Formula; Space group; Theory; Volume [Å³/atom]
Ge1 Ir1 Mo1 Si1; P4mm, no. 99; DFT-r2SCAN; 14
CsRbH2Cl4; I422; vdW-DF3-opt2; 27